r²SCAN+rVV10 run on Ag2LaSb2 [No. 63] finished: formation enthalpy = -0.65 eV per atom